DFT results

Calculations on TaNb₃V₂C₃ [P3m1, #156] with PET-MAD-S 1.6 (machine-learned potential) yield a C44 of 32.17 GPa, a Poisson's ratio (Voigt–Reuss–Hill average) of 0.354, a polycrystalline longitudinal elastic wave velocity v_l of 5.870 km/s, a shear sound speed (polycrystalline) of 2.787 km/s and a θ_D^el of 396.7 K.

Calculations on RbKAgNbO₄ [I-4, #82] with MACE-MPA-0 (machine-learned potential) yield a C44 of 15.27 GPa, a max. Γ phonon freq. (computed cell) of 748.4 1/cm, a Poisson's ratio (Voigt–Reuss–Hill average) of 0.368, a polycrystalline longitudinal elastic wave velocity v_l of 3.688 km/s, a shear sound speed (polycrystalline) of 1.683 km/s and a θ_D^el of 203.8 K.

With HSE06, we obtain for BaCdPb [P6₃/mmc, #194] a C44 of 21.11 GPa, a Poisson's ratio (Voigt–Reuss–Hill average) of 0.195, a polycrystalline longitudinal elastic wave velocity v_l of 2.857 km/s, a shear sound speed (polycrystalline) of 1.758 km/s and a θ_D^el of 175.0 K.

With MACE-MPA-0 (machine-learned potential), we obtain for Sc3Pt2Zn [P4/mmm] a C44 of 55.76 GPa, a Poisson's ratio (Voigt–Reuss–Hill average) of 0.314, a polycrystalline longitudinal elastic wave velocity v_l of 4.284 km/s, a shear sound speed (polycrystalline) of 2.230 km/s and a θ_D^el of 283.1 K.

Calculations on MgZnSn₂As₄ [I-4, #82] with PBEsol yield a C44 of 34.85 GPa, a Poisson's ratio (Voigt–Reuss–Hill average) of 0.299, a polycrystalline longitudinal elastic wave velocity v_l of 4.268 km/s, a shear sound speed (polycrystalline) of 2.287 km/s and a θ_D^el of 255.9 K.

Calculations on K₃AgC₄N₄ [R3c, #161] with PET-OMat-S (machine-learned potential) yield a C44 of 4.60 GPa, a Poisson's ratio (Voigt–Reuss–Hill average) of 0.369, a polycrystalline longitudinal elastic wave velocity v_l of 3.364 km/s, a shear sound speed (polycrystalline) of 1.531 km/s and a θ_D^el of 185.3 K.

Calculations on ZrTi3S8 [R-3m] with rVV10 yield a C44 of 2.34 GPa and a Poisson's ratio (Voigt–Reuss–Hill average) of 0.315.

With PET-OMAD-S (machine-learned potential), we obtain for BeCdSn₂Bi₄ [I-4, #82] a C44 of 19.28 GPa, a Poisson's ratio (Voigt–Reuss–Hill average) of 0.341, a polycrystalline longitudinal elastic wave velocity v_l of 2.801 km/s, a shear sound speed (polycrystalline) of 1.376 km/s and a θ_D^el of 142.6 K.

Calculations on In₄PAsN₂ [P-42m, #111] with r²SCAN yield a C44 of 43.83 GPa, a Poisson's ratio (Voigt–Reuss–Hill average) of 0.323, an empirical-model Hv of 5.443 GPa, a polycrystalline longitudinal elastic wave velocity v_l of 4.824 km/s, a shear sound speed (polycrystalline) of 2.467 km/s and a θ_D^el of 299.2 K.

Calculations on CaLa2PtO [P4/mmm] with SevenNet-l3i5 (machine-learned potential) yield a C44 of 17.03 GPa, a Poisson's ratio (Voigt–Reuss–Hill average) of 0.369, a polycrystalline longitudinal elastic wave velocity v_l of 3.440 km/s, a shear sound speed (polycrystalline) of 1.570 km/s and a θ_D^el of 183.4 K.

Calculations on Ti₂Pd₂Au₂InAl [P-4m2, #115] with PET-OMat-S (machine-learned potential) yield a C44 of 62.35 GPa, a Poisson's ratio (Voigt–Reuss–Hill average) of 0.391, a polycrystalline longitudinal elastic wave velocity v_l of 4.101 km/s, a shear sound speed (polycrystalline) of 1.736 km/s and a θ_D^el of 228.0 K.

Calculations on MgY2GeN4 [I-42m] with PET-OMat-S (machine-learned potential) yield a C44 of 47.33 GPa, a Poisson's ratio (Voigt–Reuss–Hill average) of 0.349, a polycrystalline longitudinal elastic wave velocity v_l of 6.003 km/s, a shear sound speed (polycrystalline) of 2.891 km/s and a θ_D^el of 390.0 K.

With MACE-MPA-0 (machine-learned potential), we obtain for Hf2As3S [P4mm] a C44 of 56.83 GPa, a Poisson's ratio (Voigt–Reuss–Hill average) of 0.293, a polycrystalline longitudinal elastic wave velocity v_l of 4.581 km/s, a shear sound speed (polycrystalline) of 2.478 km/s and a θ_D^el of 310.5 K.

Calculations on AgInSiSe₄ [I-4, #82] with PET-MAD-S 1.6 (machine-learned potential) yield a C44 of 23.11 GPa, a Poisson's ratio (Voigt–Reuss–Hill average) of 0.281, a polycrystalline longitudinal elastic wave velocity v_l of 3.280 km/s, a shear sound speed (polycrystalline) of 1.811 km/s and a θ_D^el of 202.8 K.

With PET-OMAD-S (machine-learned potential), we obtain for Ti₄ZnInC₂ [P-6m2, #187] a C44 of 63.48 GPa, a Poisson's ratio (Voigt–Reuss–Hill average) of 0.246, a polycrystalline longitudinal elastic wave velocity v_l of 6.241 km/s, a shear sound speed (polycrystalline) of 3.620 km/s and a θ_D^el of 496.4 K.

Calculations on Ti₃Mo₃PtAl [R3, #146] with PET-MAD-S 1.6 (machine-learned potential) yield a C44 of 95.63 GPa, a Poisson's ratio (Voigt–Reuss–Hill average) of 0.294, a polycrystalline longitudinal elastic wave velocity v_l of 5.786 km/s, a shear sound speed (polycrystalline) of 3.127 km/s and a θ_D^el of 416.8 K.

With PBEsol, we obtain for In2PAs [P-4m2] a C44 of 38.14 GPa, a Poisson's ratio (Voigt–Reuss–Hill average) of 0.295, an empirical-model Hv of 4.320 GPa, a polycrystalline longitudinal elastic wave velocity v_l of 4.352 km/s, a shear sound speed (polycrystalline) of 2.345 km/s and a θ_D^el of 260.5 K.

With MEAM (force field), we obtain for CrNi₅ [P-62m, #189] a C44 of 62.82 GPa, a Poisson's ratio (Voigt–Reuss–Hill average) of 0.311, a polycrystalline longitudinal elastic wave velocity v_l of 5.821 km/s, a shear sound speed (polycrystalline) of 3.050 km/s and a θ_D^el of 455.8 K.

With SevenNet-0 (machine-learned potential), we obtain for KScC₂O₆ [R-3, #148] a C44 of 11.35 GPa, a Poisson's ratio (Voigt–Reuss–Hill average) of 0.287, a polycrystalline longitudinal elastic wave velocity v_l of 5.242 km/s, a shear sound speed (polycrystalline) of 2.863 km/s and a θ_D^el of 399.8 K.

With MACE-MPA-0+D3(BJ) (machine-learned potential), we obtain for SrIn₂SnO₆ [R-3, #148] a C44 of 29.94 GPa, a Poisson's ratio (Voigt–Reuss–Hill average) of 0.284, a polycrystalline longitudinal elastic wave velocity v_l of 5.202 km/s, a shear sound speed (polycrystalline) of 2.859 km/s and a θ_D^el of 378.3 K.

Calculations on TiPd₇ [I4/mmm, #139] with PET-OMAD-S (machine-learned potential) yield a C44 of 92.97 GPa, a Poisson's ratio (Voigt–Reuss–Hill average) of 0.345, a polycrystalline longitudinal elastic wave velocity v_l of 4.985 km/s, a shear sound speed (polycrystalline) of 2.426 km/s and a θ_D^el of 332.7 K.

Calculations on TiRuNiAl [F-43m] with PBEsol yield a C44 of 109.6 GPa, a Poisson's ratio (Voigt–Reuss–Hill average) of 0.361, a polycrystalline longitudinal elastic wave velocity v_l of 6.192 km/s, a shear sound speed (polycrystalline) of 2.890 km/s and a θ_D^el of 411.3 K.

Calculations on CsNaMg2P2 [P4mm] with PET-OMat-S (machine-learned potential) yield a C44 of 4.18 GPa, a Poisson's ratio (Voigt–Reuss–Hill average) of 0.272, a polycrystalline longitudinal elastic wave velocity v_l of 3.675 km/s, a shear sound speed (polycrystalline) of 2.058 km/s and a θ_D^el of 225.6 K.

Calculations on Ag₈SF₆ [R-3, #148] with SG4 yield a C44 of 10.05 GPa, a Poisson's ratio (Voigt–Reuss–Hill average) of 0.455, a polycrystalline longitudinal elastic wave velocity v_l of 3.344 km/s, a shear sound speed (polycrystalline) of 0.963 km/s and a θ_D^el of 130.8 K.

With PET-OMat-S (machine-learned potential), we obtain for Ga₇NAs₆ [R3, #146] a C44 of 37.98 GPa, a Poisson's ratio (Voigt–Reuss–Hill average) of 0.233, an empirical-model Hv of 6.530 GPa, a polycrystalline longitudinal elastic wave velocity v_l of 4.870 km/s, a shear sound speed (polycrystalline) of 2.873 km/s and a θ_D^el of 340.6 K.

Calculations on MgPbSnS₃ [P3m1, #156] with PET-OMat-S (machine-learned potential) yield a C44 of 40.07 GPa, a Poisson's ratio (Voigt–Reuss–Hill average) of 0.287, a polycrystalline longitudinal elastic wave velocity v_l of 4.250 km/s, a shear sound speed (polycrystalline) of 2.321 km/s and a θ_D^el of 270.1 K.

With PET-OMat-S (machine-learned potential), we obtain for Y₂Ni₂Te [P-6m2, #187] a C44 of 33.79 GPa, a Poisson's ratio (Voigt–Reuss–Hill average) of 0.353, a polycrystalline longitudinal elastic wave velocity v_l of 4.169 km/s, a shear sound speed (polycrystalline) of 1.988 km/s and a θ_D^el of 236.3 K.

Calculations on TaNi₂Cu [I-4m2, #119] with SevenNet-l3i5 (machine-learned potential) yield a C44 of 67.63 GPa and a Poisson's ratio (Voigt–Reuss–Hill average) of 0.389.

Calculations on CaBiSbTiO₆ [R3, #146] with MACE-MPA-0 (machine-learned potential) (remark: doubtful: the cell is unstable against strain in DFT) yield a C44 of 11.31 GPa, a Poisson's ratio (Voigt–Reuss–Hill average) of 0.341, a polycrystalline longitudinal elastic wave velocity v_l of 3.567 km/s, a shear sound speed (polycrystalline) of 1.753 km/s and a θ_D^el of 236.6 K.

Calculations on NaRhF6 [R-3] with SevenNet-0 (machine-learned potential) (remark: doubtful: it relaxed to a cell whose proportions differ from the given one's by over 8%) yield a C44 of 5.97 GPa, a Poisson's ratio (Voigt–Reuss–Hill average) of 0.261, a polycrystalline longitudinal elastic wave velocity v_l of 2.022 km/s, a shear sound speed (polycrystalline) of 1.150 km/s and a θ_D^el of 151.5 K.

Calculations on Sr₂CaAlN₃ [P4/mmm, #123] with SevenNet-l3i5 (machine-learned potential) yield a C44 of 34.52 GPa, a Poisson's ratio (Voigt–Reuss–Hill average) of 0.302, a polycrystalline longitudinal elastic wave velocity v_l of 5.354 km/s, a shear sound speed (polycrystalline) of 2.853 km/s and a θ_D^el of 358.0 K.

Calculations on SrNiCl₆ [R-3m, #166] with LDA yield a C44 of 27.49 GPa, a Poisson's ratio (Voigt–Reuss–Hill average) of 0.312, a polycrystalline longitudinal elastic wave velocity v_l of 4.115 km/s, a shear sound speed (polycrystalline) of 2.150 km/s and a θ_D^el of 259.0 K.